Task: estimate the r2SCAN result for an Ag_Si-H_i pair in diamond cubic Si (charge -1, Cs symmetry, local vibrational mode: the 2nd highest of 2).
Answer: harmonic wavenumber 1209 cm-1, harmonic wavenumber (64-site cell, one k-point) 1173 cm-1, harmonic wavenumber (D in place of the defect's H) 868 cm-1 and harmonic wavenumber (³⁰Si in place of ²⁸Si at a Si 1.55 Å from the defect's H) 1208 cm-1

Task: estimate the DD-PBE0 on r2SCAN geometries result for Ag interstitial in a-As2Se3 (averaged over the lowest-energy site in each cell) (remark: not checked against measurements; a learned potential made the glass; the guest binds to a flaw of the glass in some cells).
Answer: transition level above valence band (+1/-1) 0.97 eV

Q: What does r2SCAN give for the fcc Cu(111) / Sc-terminated CrB-type ScSi(010) junction (written bottom/top, 16:6 surface unit cells matched, mismatch strain up to 0.9%, each crystal twisted by 5° from the previous one (close-packed rows)) (remark: an idealized interface)?
A: The net Bader charge per area of the lower Cu is -2.9 e/nm² and the net Bader charge per area of the upper ScSi is 2.9 e/nm².

Task: estimate the PBEsol + Landauer transport result for Ag at the (221)[1-10] Σ9 STGB of fcc Cu (solute in place of Cu, solute density per area 2.61 nm⁻²) (remark: the same calculation in r2SCAN missed its lab check on pure metals' clean boundaries).
Answer: specific resistance added to the clean boundary's 0.011 fΩ m², specific resistance 0.256 fΩ m², mean electron reflection probability 22.6 % and Landauer conductance per area 0.8826 ×10¹⁵ S/m²

Q: What does r2SCAN ΔSCF on r2SCAN+rVV10 geometries give for an O atom (in OH; bonded to H, and to Ta of the surface; donating an H bond to O; one of 2 alike) of reacted H2O2 (split into 2 × OH (on Ta)) on distorted form of the adsorbate-free c-TaN(100) surface (areal coverage of 0.65 per square nanometer) (remark: not checked against measurements; the thin slab distorts; the surface is metastable, as it has a lower form; the slab is probably too thin, so it may be 0.4 eV off; other products may be lower)?
A: The core-level O 1s binding-energy shift (relative to O bonded to H and O in gaseous H2O2, after adding the adsorbate-free surface's work function) is -6.61 eV, the initial-state part of the O 1s shift (relative to O bonded to H and O in gaseous H2O2, after adding the adsorbate-free surface's work function) is -2.66 eV and the final-state (screening) part of the O 1s shift (relative to O bonded to H and O in gaseous H2O2, after adding the adsorbate-free surface's work function) is -3.95 eV.

Task: estimate the r2SCAN+rVV10 result for one HCl molecule in amorphous phase of Si4O5N2 (lowest-energy site in one cell, centered 2.76 Å from the nearest atom of the pristine glass, shortest contact H–O 1.61 Å) (remark: not checked against measurements; a learned potential made the glass; for the intact gas, which may also react with the glass).
Answer: solution energy (from the free gas, negative if bound) -0.29 eV and zero-point correction to the solution energy 0.06 eV

Task: estimate the transition-state theory with Eckart tunneling on r2SCAN-D4//ωB97X-D3(BJ) result for the homogeneous gas reaction in which SiH(CH3)3 and Zn(C2H5)2 swap ligands to yield SiH(CH2CH3)(CH3)2 and Zn(C2H5)(CH3) (remark: not checked against measurements).
Answer: log10 of the rate constant in cm³ molecule⁻¹ s⁻¹ (100 °C, high-pressure limit) -40.6, log10 of the rate constant in cm³ molecule⁻¹ s⁻¹ (200 °C, high-pressure limit) -35.3, log10 of the rate constant in cm³ molecule⁻¹ s⁻¹ (300 °C, high-pressure limit) -31.8 and log10 of the rate constant in cm³ molecule⁻¹ s⁻¹ (400 °C, high-pressure limit) -29.3

Task: estimate the LDA result for a SrTiO3-based perovskite alloy with 1 In on the Ti sublattice and 1 F on the O sublattice per 8 formula units (stress-free P1 cell, most stable ordering found, pseudocubic frame with a ≤ b ≤ c, single-domain state at 0 K, strain held fixed) (remark: the same calculation in r2SCAN+rVV10 missed its lab check; the cell is polar, so this may be a frozen ferroelectric's response; omits the quantum motion that keeps real SrTiO3 non-polar).
Answer: lowest principal static permittivity 91.1, middle principal static permittivity 115 and highest principal static permittivity 159

Task: estimate the binary-encounter-Bethe (BEB) theory on Hartree-Fock orbitals with an ωB97M-V threshold result for gaseous GaFCl (name: chlorofluorogallium) (remark: not checked against measurements).
Answer: electron-impact ionization rate coefficient (Maxwellian electrons, kT = 2 eV) 1.2e-16 m³/s, electron-impact ionization rate coefficient (Maxwellian electrons, kT = 3 eV) 1.1e-15 m³/s, electron-impact ionization rate coefficient (Maxwellian electrons, kT = 5 eV) 7.5e-15 m³/s and electron-impact ionization rate coefficient (Maxwellian electrons, kT = 10 eV) 4.2e-14 m³/s

Task: estimate the RPBE//rev-vdW-DF2 result for PH3* -> PH2* + H* on IrSi(011) with Si termination, in the b < a < c setting (remark: the saddle has no imaginary mode on a rigid slab).
Answer: activation barrier from the adsorbed reactant 0.31 eV and energy of the transition state relative to the gas-phase reactant -0.35 eV

Task: estimate the LAK on r2SCAN geometries result for a Ga atom (bonded to 4 O; to 5 O without the defect; 2.39 Å from the defect) at an O vacancy (charge +2; the missing O was bonded to 2 Ga and 1 Zn; nearest metals Ga at 2.3 Å, Zn at 2.4 Å, Ga at 2.4 Å, Ga at 3.1 Å and In at 3.5 Å) in amorphous InGaZnO4 (remark: such values missed their lab check; a learned potential made the glass; the sign means little, as η is near 1).
Answer: quadrupole coupling C_Q of ⁷¹Ga -7.9 MHz

Task: estimate the r2SCAN+rVV10 result for non-polar orthorhombic (Pbcn) HfO2 with Y on 3.12% of the cation sites, Gd on 3.12% of the cation sites and compensating vacancies on 1.56% of the O sites (stress-free, one quasi-random Hf30YGdO63 cell).
Answer: mean Bader charge of Y 2.27 e, mean Bader charge of Hf 2.73 e, mean Bader charge of Gd 2.20 e and mean Bader charge of O -1.37 e